tetragonal SrRuSi(001) surface (No. 129) | DFT (r2SCAN) | surface energy γ 0.28 J m-2
orthorhombic RhAl(010) surface (No. 62) | DFT (r2SCAN) | surface energy γ 1.63 J m-2
cubic PtCu7(331) surface (No. 225) | DFT (r2SCAN) | surface energy γ 1.84 J m-2
hexagonal ordered Ta0.5Nb0.5C(10-10) surface (No. 194) | DFT (r2SCAN) | surface energy γ 2.49 J m-2
trigonal LaCdAsSe(01-12) surface (No. 156) | r²SCAN+rVV10 | surface energy γ 0.60 J m-2
orthorhombic Ti2O(120) surface (No. 58) | DFT (r2SCAN) | surface energy γ 2.01 J m-2
cubic VTc2Ge(110) surface (No. 225) | r²SCAN+rVV10 | surface energy γ 2.78 J m-2
hexagonal KTi3Sn2Sb3(0001) surface (No. 191) | r²SCAN+rVV10 | surface energy γ 0.23 J m-2
monoclinic Mg8Cd16Zn7PdO32(110) surface (No. 12) | DFT (r2SCAN) | surface energy γ 0.81 J m-2
monoclinic La2Te3O12(110) surface (No. 15) | DFT (r2SCAN) | surface energy γ 0.61 J m-2
orthorhombic Zn2Be3Te5(150) surface (No. 36) | DFT (r2SCAN) | surface energy γ 0.30 J m-2
IrAs2 (Fdd2), (111) surface | DFT (r2SCAN) (remark: may be polar) | surface energy γ 1.61 J m-2
hexagonal Ba5NiBi3(11-22) surface (No. 193) | DFT (r2SCAN) | surface energy γ 0.42 J m-2
Nb2Ni5Cu (P4/mmm), (001) surface, no spin | DFT (r2SCAN) | surface energy γ 2.57 J m-2
cubic Ta3Co2OsN(211) surface (No. 227), without spin polarization | DFT (r2SCAN) | surface energy γ 3.02 J m-2
tetragonal ordered Mg0.5Zn0.5O(112) surface (No. 122) | DFT (r2SCAN) | surface energy γ 1.67 J m-2